First-principles data

Calculations on Fd-3m diamond doped to a level of 5.5×10²¹/cm³ by replacing 3.12% of its C with In (periodic array of neutral dopants, at the undoped r2SCAN lattice, no spin-orbit coupling) with r2SCAN (remark: not checked against measurements; its carriers are neither clearly free nor bound; the valence band edge is ill-defined) yield a calculated mean energy of the second-lowest impurity band in the gap relative to the VBM of 0.76 eV, a calculated second-lowest in-gap impurity band bottom above the VBM of 0.31 eV, a calculated top of the second-lowest impurity band in the band gap, measured from the valence band maximum of 1.48 eV, a filled fraction of the second-lowest in-gap dopant band of 76 %, an In projection of the second impurity band up from the bottom of the gap of 26 % and a share of the second-lowest impurity band in the gap residing on In's neighboring atoms of 36 %.
Calculations on monoclinic β-Ga₂O₃ (C2/m) with 1.11% of the O atoms replaced by Se (6.3×10²⁰ cm⁻³) (periodic array of neutral dopants, site beside 3 Ga (1 of them tetrahedral), at the undoped r2SCAN lattice, no spin-orbit coupling) with r2SCAN (remark: not checked against measurements) yield a calculated mean energy of the second-lowest impurity band in the gap relative to the VBM of 0.65 eV, a calculated second-lowest in-gap impurity band bottom above the VBM of 0.55 eV, a calculated top of the second-lowest impurity band in the band gap, measured from the valence band maximum of 0.76 eV, a filled fraction of the second-lowest in-gap dopant band of 100 %, a Se projection of the second impurity band up from the bottom of the gap of 35 % and a share of the second-lowest impurity band in the gap residing on Se's neighboring atoms of 8 %.
Calculations on InGaZnO4 (R3m) with Sb on 25% of the Ga sites (3.1×10²¹ cm⁻³) (crystal with Ga and Zn in separate layers, periodic array of neutral dopants, at the undoped r2SCAN lattice, site symmetry m, no spin-orbit coupling) with HSE06 on r2SCAN geometries (remark: not checked against measurements) yield a calculated mean energy of the second-lowest impurity band in the gap relative to the VBM of 0.55 eV, a calculated second-lowest in-gap impurity band bottom above the VBM of 0.09 eV, a calculated top of the second-lowest impurity band in the band gap, measured from the valence band maximum of 0.65 eV, a filled fraction of the second-lowest in-gap dopant band of 100 %, a Sb projection of the second impurity band up from the bottom of the gap of 31 % and a share of the second-lowest impurity band in the gap residing on Sb's neighboring atoms of 46 %.
With r2SCAN, we obtain for substitutionally Sn-doped MgZnO₂ (Pmc21, 12.5% of Zn sites, 2.6×10²¹ cm⁻³) (ordered alloy, periodic array of neutral dopants, at the undoped r2SCAN lattice, no spin-orbit coupling) (remark: not checked against measurements; the host is distorted throughout the cell) a calculated mean energy of the second-lowest impurity band in the gap relative to the VBM of 1.52 eV, a calculated second-lowest in-gap impurity band bottom above the VBM of 1.06 eV, a calculated top of the second-lowest impurity band in the band gap, measured from the valence band maximum of 1.69 eV, a filled fraction of the second-lowest in-gap dopant band of 100 %, a Sn projection of the second impurity band up from the bottom of the gap of 26 % and a share of the second-lowest impurity band in the gap residing on Sn's neighboring atoms of 50 %.
With TASK on r2SCAN+rVV10 geometries, we obtain for Ru-substituted 2H-MoSe₂ (P63/mmc, 4.17% of Mo replaced, N_Ru = 6.7×10²⁰ cm⁻³) (bulk layered crystal, periodic array of neutral dopants, at the undoped r2SCAN+rVV10 lattice, site symmetry mm2, no spin-orbit coupling) (remark: not checked against measurements; another form is close in energy, and other methods may prefer it) a calculated mean energy of the second-lowest impurity band in the gap relative to the VBM of 1.11 eV, a calculated second-lowest in-gap impurity band bottom above the VBM of 0.99 eV, a calculated top of the second-lowest impurity band in the band gap, measured from the valence band maximum of 1.18 eV, a filled fraction of the second-lowest in-gap dopant band of 0.0 %, a Ru projection of the second impurity band up from the bottom of the gap of 24 % and a share of the second-lowest impurity band in the gap residing on Ru's neighboring atoms of 12 %.